Calculations on V_Ge near the fully strained Si0.75Ge0.25/Si(001) heterointerface (depth in Si0.75Ge0.25 = 3.4 Å relative to interface 1, first-shell neighbours 2×Ge, 2×Si) with HSE06 (remark: one site in one model; one charge is only metastable; this method missed its lab check) yield a (+2/+1) charge transition level above the VBM of Si0.75Ge0.25 of -0.14 eV, a thermodynamic transition level (+2/+1), energy below the conduction band edge of Si0.75Ge0.25 of 1.05 eV, a Fermi energy relative to the Si VBM at which charge states +2 and +1 are equally stable of 0.12 eV and a (+2/+1) charge transition level below the CBM of Si of 1.00 eV.
Calculations on an O vacancy with added F near the interface of HfO2/SiO2 on Si0.75Ge0.25(001) strained to Si (0.1 Å inside the amorphous SiO2 layer, measured from interface 1 with the upper (001) face of Si0.75Ge0.25) with HSE06 (remark: one site in one model; a metastable level; this method missed its lab check) yield a (+1/0) charge transition level above the VBM of Si0.75Ge0.25 of 0.71 eV and a (0/-1) charge transition level above the VBM of Si0.75Ge0.25 of 0.34 eV.
Calculations on interstitial H at the interface between SiO2 and Si0.75Ge0.25(001) strained to the Si lattice (1.9 Å deep in the amorphous SiO2 measured from interface #2, number of bonds: 1 to O for charge +1 e, 1 to Si for charge -1 e) with TASK (remark: one site in one model; a metastable level in HSE06; a lower state of another sort isn't counted; the H stays a proton, with its electrons on the stack's own atoms; its depth differs with its charge; the same calculation in HSE06 missed its lab check) yield a (0/-1) charge transition level above the VBM of Si0.75Ge0.25 of 0.16 eV.